Computed values

With PBEsol, we obtain for a monoclinic Se₅SiY₅(100) slab [#12] (12.1 Å thin film) a density of states within about 0.2 eV of the Fermi energy of 0.257 states/eV per atom.

With r²SCAN+rVV10, we obtain for Au at the Pd position (AuPd) in orthorhombic PdPtSi [#62] (on 1 of 8 sublattice sites) (remark: doubtful: it includes the strain energy of another functional's geometry) a substitution energy of 1.3 eV.

Calculations on Fe at the Mn position (FeMn) in tetragonal As₂MnNiSr [#119] (on 1 of 5 sublattice sites) with r2SCAN yield a density of states within about 0.4 eV of the Fermi energy of 0.484 states/eV per atom, a degree of spin polarisation around E_F of 46.62 %, a net spin magnetisation per cell of 16.01 Bohr magnetons and a largest atomic spin magnetic moment of 3.718 Bohr magnetons.

With PBEsol, we obtain for Sr substituting for La in LaAg4Zn [F-43m] (1 in 4) a lattice parameter a of 7.803 angstrom, a mean distance between the dopant and its 16 nearest neighbours of 3.297 angstrom and a volume change per atom of 0.443 %.

Calculations on Al5NP3As [Imm2] with r2SCAN yield a formation energy from the elements of -0.7 eV per atom.

Calculations on a neutral Al-on-P antisite (next to 4 Al) in GaAl5P2As4 [P3m1] (48-atom cell, from the pure elements) with LDA (remark: doubtful: it includes the strain energy of another functional's geometry) yield a formation energy E_f of 3.7 eV.

With r2SCAN, we obtain for triclinic Ag₃Al₄Zn₄ [#2] a volume per atom of 16 Å^3/atom.

With PBEsol, we obtain for a (100) thin film of Mn₂Pt₅Zn (slab thickness ca. 8 Å, Miller indices {110} in the underlying cubic lattice, Fe substitution at the outermost Mn positions) a net spin moment of 1.1 μB per atom.